Simulation summary

HSE06 on r2SCAN geometries gives cubic BN (F-43m) with Si on 1.56% of the N sites (1.3×10²¹ cm⁻³) (periodic array of neutral dopants, at the undoped r2SCAN lattice, site symmetry 3m, no spin-orbit coupling) (remark: not checked against measurements; another form is close in energy, and other methods may prefer it) a calculated mean energy of the lowest minority-spin Si p level in the gap (above the valence band edge) of 1.74 eV, a calculated bottom of the lowest minority-spin Si p level in the gap (above the valence band edge) of 1.51 eV, a calculated top of the lowest minority-spin Si p level in the gap (above the valence band edge) of 1.97 eV, a filling of the lowest minority-spin Si p level in the gap of 100 % and a share on Si of the lowest minority-spin Si p level in the gap of 27 %.